compound  system  method  remark  ¹⁷O quadrupole coupling C_Q (eQV_zz/h) [MHz]
a-InGaZnO4  O atom (bonded to 1 In, 1 Ga and 2 Zn; 3.72 Å from the defect) at interstitial H (charge -1; as a hydroxyl; nearest metals Zn at 2.3 Å, Ga at 2.4 Å, Zn at 2.6 Å, Ga at 2.7 Å and Zn at 2.7 Å)  LAK on r2SCAN geometries  such values missed their lab check; a learned potential made the glass; the structure isn't a minimum in HSE06; it may ionize in a larger cell; metals trap two of the electrons, and in HSE06 such forms are almost never as stable as charge +1; includes a lasting rearrangement of the glass  1.86